Simulation summary

When a complex of a titanium-for-hafnium substitution and a carbon-for-oxygen substitution in baddeleyite-type HfO₂ (charge +1, spin 1/2, on the O site with 3 Hf at a mean 2.08 Å, about C1 symmetry, nucleus: Ti with 1 C at 1.96 Å and 6 O at 1.99 to 2.23 Å, part of the defect, 1.96 Å from the atom with the most spin) is calculated with r2SCAN on HSE06 geometries (remark: not checked against measurements; this charge is never the stable one), the ⁴⁷Ti quadrupolar coupling constant is -30.8 MHz.

We ran ωB97M-V/SMD//B3LYP-D4 on the first transition state in the aqueous cleavage of the Si-C bond of Si(OH)F2-CH3 (a cluster model of a low-k organosilicate) by water (helped by ethylenediamine) (3 further explicit waters, etchant at 1 mol/L, associative path; at this point: Si-O forms and 2 H transfers) and found that its Wiberg bond index of the Si–C bond to the leaving group is 0.80, its IAO atomic charge at the Si centre is 1.89 e, its net atomic charge of the leaving C from IAO population analysis is -0.94 e and its Wiberg index of the developing Si···O bond is 0.23.

When a silver-for-aluminum substitution in sapphire (Al₂O₃) (charge 0, spin 1, about C3 symmetry, nucleus: O with 4 Al at 1.84 to 2.00 Å, 4.2 Å from the atom with the most spin, mean of 3 alike) is calculated with PBEsol on HSE06 geometries, the isotropic part of the ¹⁷O hyperfine tensor is -2.86 MHz, the anisotropic ¹⁷O hyperfine coupling constant b (A∥ = a + 2b) is -1.40 MHz, the ¹⁷O quadrupole coupling constant is 2.04 MHz and the local spin population from Voronoi analysis is 0.016 electrons.

We ran HSE06 on W on Ga's site in zinc-blende GaAs (F-43m) (charge 0, spin 1/2, about D2d symmetry, nucleus: W with 4 As at 2.45 Å, part of the defect and with the most spin) (remark: transition-metal guests' couplings missed their lab check; the ground state is unsure; the orbital term is left out, and may be large; the isotropic part lacks core polarization; in a test radical the isotropic part was over 25% off the all-electron value) and found that its axial hyperfine parameter b for ¹⁸³W (with A∥ = a + 2b) is 20.8 MHz.

When the gas-phase dissociation SnMe3(NiPr2)⁻ → SnMe2(NiPr2)⁻ + CH3 is calculated with ωB97M-V//ωB97X-D3(BJ) (remark: not checked against measurements; the ion is at best metastable), the D(0 K) is 0.52 eV.

We ran PBEsol on r2SCAN geometries on an extra Sb atom in amorphous Ta4N5 (relaxed from the largest voids, mean over sites) (remark: the same calculation in r2SCAN missed its lab check; a learned potential made the glass; an estimate, as the glass settled further at some sites; single hops understate the barrier to diffusion) and found that its dissolution energy at the saddle point of the lowest-barrier hop, relative to bulk Sb is 3.76 eV.

When CH3O adsorbed on Al-terminated Al3Ta(110) precovered with 10.8 O per nm² (1.4 nm² cell) is calculated with r2SCAN+rVV10//rev-vdW-DF2 (remark: the same calculation in rev-vdW-DF2 missed its lab check on clean surfaces; the surface itself rearranges; the layer rearranges into a lower form than its reference; the layer has a lower arrangement that the search missed), the formation energy referenced to gas-phase CH₄, H₂O and H₂ is -1.66 eV and the shift in adsorption energy vs. the clean surface (positive if weaker) is -1.28 eV.

When the reaction Hf(MeCp)(NH3)* → Hf(MeCp)* + NH3* on Hf/N-terminated HfN(100) is calculated with r2SCAN+rVV10//rev-vdW-DF2 (remark: the same calculation in rev-vdW-DF2 missed its lab check), the activation energy from the adsorbed reactant is 0.63 eV.

When an ordered monolayer of the phosphonic acid C7H9O3P (R-PO(OH)2 → RPO3H* + ½ H2, R = benzyl) on adsorbate-free Ni(111) surface is calculated with optB88-vdW on rev-vdW-DF2 geometries (remark: not checked against measurements; a small difference, which magnifies errors), the reaction energy ΔE_r per molecule inserted into the monolayer (from 3.21 to 3.85 molecules/nm², negative if downhill) is -1.9 eV and the reaction energy ΔE_r per molecule inserted into the monolayer (from 3.85 to 4.81 molecules/nm², negative if downhill) is -1.9 eV.

When polar orthorhombic (Pca21) HfO2 with Y on 6.25% of the cation sites and W on 3.12% of the cation sites (stress-free, one quasi-random Hf29Y2WO64 cell, lowest unconstrained path found for polarization reversal in 32 formula units) is calculated with r2SCAN+rVV10 (remark: not checked against measurements), the energy barrier to polarisation reversal, ΔE_b is 52.0 meV per formula unit.

We ran HISS on H_i near the o-Hf₀.₅Zr₀.₅O₂(100)/a-Al₂O₃ interface (1.4 Å into the orthorhombic Hf0.5Zr0.5O2 from interface 1, bonded to 1 O + 1 Zr at charge +1, bonded to 2 Hf + 1 Zr at charge -2) (remark: one site in one model; a metastable level in HSE06; the H stays a proton, with its electrons on the stack's own atoms; the same calculation in HSE06 missed its lab check) and found that its (+1/0) charge transition level above the VBM of orthorhombic Hf₀.₅Zr₀.₅O₂ is 6.15 eV and its (0/-1) charge transition level above the VBM of orthorhombic Hf₀.₅Zr₀.₅O₂ is 3.22 eV.

When a gallium-for-aluminum substitution in RhAl (Pm3̄m, cubic) (rich limits set by the pure elements or spontaneous vacancies, ignoring other compounds) is calculated with PBEsol on r2SCAN geometries (remark: not checked against measurements), the dissolution energy of Ga from bulk Ga (Rh-rich) is -1.41 eV and the dissolution energy of Ga from bulk Ga (Al-rich) is 0.52 eV.

We ran ωB97M-V/SMD//B3LYP-D4 on the aqueous-phase F⁻ attack that cleaves the Si–N bond of the SiN_x model cluster SiF₃-N(SiH₃)₂ (2 further explicit waters, etchant at 1 mol/L, associative path) (remark: this method missed its lab check) and found that its Gibbs free energy of the product complex relative to the separated reactants at 25 °C is -70.3 kJ mol⁻¹.

We ran HSE06 on the oxygen vacancy with an added nitrogen atom near the interface of monoclinic HfO₂(001) deposited on amorphous SiO₂ (0.5 Å into the monoclinic HfO2 from interface 2) (remark: one site in one model; this method missed its lab check) and found that its Fermi-contact term A_iso for N-14, atom of highest spin density, q = +2 is 23.2 MHz.

We ran LAK on r2SCAN geometries on an O atom (bonded to 3 Ga; 3.79 Å from the defect) at interstitial H (charge -1; as H on metal; nearest metals Ga at 1.8 Å, In at 2.0 Å, In at 2.1 Å, Ga at 3.0 Å and Ga at 3.6 Å) in amorphous In-Ga oxide (In:Ga = 1:2) (remark: such values missed their lab check; a learned potential made the glass; usually not the lowest form at this charge) and found that its C_Q (e²qQ/h) of ¹⁷O is 4.54 MHz.

When a-Ru₃₆W₅₄C₁₀ (melt-quenched, atoms at rest) is calculated with r2SCAN + Kubo-Greenwood on PBEsol geometries (remark: this method missed its lab check on glasses; a learned potential made the glass), the residual resistivity is 136 μΩ cm.

When a complex of a lithium interstitial and a lithium-for-gallium substitution in wurtzite GaN (P6₃mc, hexagonal) (charge 0, spin 1/2, about Cs symmetry) is calculated with r2SCAN on HSE06 geometries, the integrated spin density summed over all Ga sites is -0.03 electrons, the integrated spin density summed over all Li sites is 0.02 electrons and the integrated spin density summed over all N sites is 1.00 electrons.

We ran r2SCAN+rVV10//rev-vdW-DF2 on the splitting of surface-bound HCOOH into surface-bound HCOO and H on the ruthenium (0001) surface already carrying 1.9 cyclopentadienyl ligands per square nanometer (1.59 nm² cell) (remark: the same calculation in rev-vdW-DF2 missed its lab check on clean surfaces' barriers) and found that its activation energy from the adsorbed reactant is 0.12 eV and its E_a,rev (from separately adsorbed products) is 1.70 eV.

We ran HSE06 on a complex of selenium on a lattice site and antimony on a lattice site in diamond cubic Si (in its lowest form at each charge) and found that its lowest principal value of the force dipole tensor at defect charge q = +1, Fermi level at the top of the valence band (positive when it dilates the crystal) is 6.1 eV, its elastic dipole tensor, middle principal component, q = +1, E_F at VBM, positive if the defect expands the lattice is 6.1 eV and its P_max(q = +1, E_F = E_VBM), largest eigenvalue of the elastic dipole tensor (positive = expansion) is 16.3 eV.

We ran r2SCAN+rVV10 on the removal of one surface atom as RhCl3(g) on initially clean Rh(111) after adsorption of 5.4 Cl atoms per nm² (0.75 nm² cell) (remark: not checked against measurements; an upper bound; r2SCAN+rVV10's magnetism here may be an artefact) and found that its energy cost of removal at the easiest site found, with any ligands abstracted from the surface is 8.24 eV.

When the gas-phase formation of Pt(NH₂)₂(CO)₂ and HCl from Pt(NH₂)Cl(CO)₂ and NH₃ by protonolysis is calculated with ωB97M-V//ωB97X-D3(BJ) (remark: this method missed its lab check on transition metals' reaction enthalpies), the ΔH of reaction at 298 K is 92.5 kJ mol⁻¹, the reaction Gibbs free energy (T = 100 °C, p = 1 bar) is 96.1 kJ mol⁻¹, the reaction Gibbs free energy (T = 200 °C, p = 1 bar) is 96.7 kJ mol⁻¹, the reaction Gibbs free energy (T = 300 °C, p = 1 bar) is 97.2 kJ mol⁻¹ and the reaction Gibbs free energy (T = 400 °C, p = 1 bar) is 97.5 kJ mol⁻¹.

When the elementary step SiH₃Cl* → SiH₂Cl* + H* on NbSi₂(101̄2) (Si termination) with CH₃ pre-adsorbed at 7.8 per nm² (1.53 nm² cell) is calculated with harmonic transition-state theory on RPBE//rev-vdW-DF2 (remark: the surface itself rearranges; the layer rearranges into a higher form than its reference, and a lower one may exist; may include a further rebuilding of the surface; the reactant is unbound in this method, so this means little), the log10 of the forward rate constant in s⁻¹ at 200 °C is 13.0, the log10 of the forward rate constant in s⁻¹ at 300 °C is 13.1 and the log10 of the forward rate constant in s⁻¹ at 400 °C is 13.1.

We ran ωB97M-V/C-PCM//B3LYP-D4 on the aqueous etching reaction in which HF acts with HCl to split the Si–N bond of Si(NHSiH₃)₂(NH₂)-NHSiH₃ (a model cluster for Si3N4) (3 further explicit waters, etchant at 1 mol/L, its parts already together, associative path) (remark: this method missed its lab check; ωB97M-V's Si-N barriers are far below those from measured etch rates) and found that its free energy of activation ΔG_act (25 °C, max. rise from reactants or any prior minimum) is 32.6 kJ mol⁻¹ and its log10 of the pseudo-first-order Eyring rate constant per bond in s⁻¹ at 25 °C and 1 mol/L preassociated etchant is 7.1.

When a complex of a zinc-for-aluminum substitution and a magnesium-for-aluminum substitution in wurtzite AlN (P6₃mc, hexagonal) (charge +1, spin 3/2, about C1 symmetry, nucleus: Mg with 4 N at 1.98 to 2.25 Å, part of the defect, 2.25 Å from the atom with the most spin) is calculated with DD-PBE0 on HSE06 geometries (remark: the ground state is unsure), the ²⁵Mg quadrupolar coupling constant C_Q is 20.1 MHz and the local spin population from Voronoi analysis is 0.038 electrons.

When an O atom (bonded to 2 In and 2 Ga; 3.42 Å from the defect) at an O vacancy with one H 5.5 Å away (charge +1; as H on metal; the missing O was bonded to 1 In and 2 Ga; the metals nearest to the vacant site are Ga at 1.8 Å, Ga at 2.1 Å, In at 2.3 Å, Ga at 2.8 Å and Ga at 3.3 Å) in non-crystalline In–Ga–Zn oxide with [In]:[Ga]:[Zn] = 2:3:1 is calculated with r²SCAN (remark: not checked against measurements; a learned potential made the glass; without the cell's charged background, about 0.2 eV higher per unit of positive charge; with the core hole its sign may differ), the O 1s binding energy shift in the initial-state approximation, relative to the O mean in the pristine film is -0.06 eV and the ΔE_B(O 1s, initial state) with respect to the same site in the defect-free cell is -0.14 eV.

We ran HISS on O-site N near the a-HfO₂/a-InGaZn₄O₇ interface (1.9 Å into the amorphous InGaZn4O7 from interface 2, at a site bonded to 1 Ga + 1 In + 2 Zn) (remark: one site in one model; a metastable level in HSE06; the glass itself may hold the carrier; a nearby site is lower; a lower state of another sort isn't counted; includes a wider rearrangement of the stack; not converged with the cell's size; the same calculation in HSE06 missed its lab check) and found that its thermodynamic transition level ε(+5/+4) relative to the valence band maximum of amorphous InGaZn₄O₇ is 2.60 eV.

When a complex of a phosphorus-for-silicon substitution and a fluorine-for-oxygen substitution in sinoite (Si₂N₂O) (in its lowest form at each charge) is calculated with HSE06 (remark: the supercell may bias an open shell's anisotropy; not checked against measurements), the change in charged-state formation energy at E_F = VBM, q = +1, hydrostatic ΔV/V = -1.5% is 36 meV, the change in charged-state formation energy at E_F = VBM, q = +1, hydrostatic ΔV/V = +1.5% is -48 meV, the formation energy at -2% (001) biaxial strain relative to the unstrained crystal, charge state +1, Fermi level at the valence band maximum is 95 meV, the formation energy at +2% (001) biaxial strain relative to the unstrained crystal, charge state +1, Fermi level at the valence band maximum is -239 meV, the change in defect formation energy at -1% strain under uniaxial stress along [100], charge state +1, Fermi level at the VBM is 11 meV and the change in defect formation energy at +1% strain under uniaxial stress along [100], charge state +1, Fermi level at the VBM is -22 meV.

We ran ωB97X-D3(BJ) on the gas-phase formation of Si(CH₃)₂(OH)₂ and CH₄ from Si(CH₃)₃(OH) and H₂O by protonolysis and found that its ΔS‡ (298 K, 1 bar, singlet path, vs. separated reactants) is -167.9 J/(mol K) and its zero-point energy correction to the activation enthalpy from separated reactants (singlet pathway) is 3.0 kJ mol⁻¹.

When vacancy-mediated migration of tin in TaB₂ (P6/mmm, hexagonal) (on Ta's site, paired with a vacancy of Ta) is calculated with r²SCAN (remark: not checked against measurements; the ideal crystal is unstable in this method), the binding energy of the solute–vacancy pair (positive values mean binding) is 0.38 eV.

When C on Ga's site with added H near the interface of Al2O3 on GaN(0001) (1.3 Å into the GaN from interface 1, the Ga face, (0001), of GaN against Al2O3) is calculated with HISS (remark: one site in one model; the passivant doesn't stay bonded at the defect; its depth differs with its charge; the same calculation in HSE06 missed its lab check), the E(+2/0) − E_V, with E_V of GaN is 2.13 eV.

When gaseous Ir(SiH2Cl)(hfac)Cl(CO) (hfac: hexafluoroacetylacetonate) is calculated with ωB97X-D3(BJ), the net dipole moment is 1.97 D.

When the band of the antisymmetric C-H stretch of CH3 bonded to C (4 modes per cell) at the reacting site before the step ZnEt* → Zn* + Et* (earlier: ZnEt2 dissociates at its bond to Et) on bare iridium (111) substrate (1.0 nm² cell) is calculated with rev-vdW-DF2, the average length of the stretching bonds is 1.106 angstrom.